Calculated properties

r²SCAN+rVV10 gives C22H42Si2 (space group P-1, No. 2) a shear modulus of 5.4 GPa, a Young's modulus of 13.8 GPa, a Poisson ratio of 0.28, a density of 1.09 g/cm³, a hydrostatic bulk modulus of 9.5 GPa and a universal anisotropy index of 4.0.

r2SCAN meta-GGA predicts that NbIr5 (space group Cmmm) has a shear modulus of 210 GPa, a Young's modulus of 523 GPa, a Poisson ratio of 0.25, a density of 19.9 g/cm³, a hydrostatic bulk modulus of 344 GPa and a universal anisotropy index of 0.24.

When Cu2ZnSnSe4 (I-42m) is measured, the density is 5.67 g/cm³ (stannite, 298 K). r2SCAN meta-GGA gives stannite-type CZTSe a shear modulus of 26.6 GPa, a Young's modulus of 70.2 GPa, a Poisson ratio of 0.32, a density of 5.63 g/cm³, a hydrostatic bulk modulus of 64.2 GPa and a universal anisotropy index of 0.89.

r²SCAN+rVV10 gives cyanuric chloride (C3N3Cl3) (space group C2/c, No. 15) a shear modulus of 7.1 GPa, a Young's modulus of 18.1 GPa, a Poisson ratio of 0.28, a density of 2.05 g/cm³, a hydrostatic bulk modulus of 12.4 GPa and a universal anisotropy index of 6.1.

r²SCAN+rVV10 gives ordered Y3SiTe1.5Se0.5 (space group C2/m, No. 12) a shear modulus of 44.4 GPa, a Young's modulus of 110 GPa, a Poisson ratio of 0.24, a density of 5.42 g/cm³, a hydrostatic bulk modulus of 69.9 GPa and a universal anisotropy index of 0.88.

r²SCAN+rVV10 predicts that LaY6Te8 (space group Fm-3m, No. 225) has a shear modulus of 33.2 GPa, a Young's modulus of 83.7 GPa, a Poisson ratio of 0.26, a density of 6.08 g/cm³, a hydrostatic bulk modulus of 58.4 GPa and a universal anisotropy index of 1.8.

r2SCAN meta-GGA gives K3CdH5 (space group I4/mcm, No. 140) a shear modulus of 12.2 GPa, a Young's modulus of 29.5 GPa, a Poisson ratio of 0.21, a density of 2.32 g/cm³, a hydrostatic bulk modulus of 16.7 GPa and a universal anisotropy index of 0.26.

r²SCAN+rVV10 predicts that Y8BiSb3Te4 (space group R-3m) has a shear modulus of 38.3 GPa, a Young's modulus of 96.1 GPa, a Poisson ratio of 0.25, a density of 6.33 g/cm³, a hydrostatic bulk modulus of 65.4 GPa and a universal anisotropy index of 1.6.